r2SCAN predicts that iridium on the zirconium site (IrZr) in m-zirconium(IV) oxide (charge -3) has a net Bader charge of one zirconium atom located 3.8 Å from the centre of the defect of 2.65 e and a net Bader charge of one zirconium atom located 4.3 Å from the centre of the defect of 2.60 e.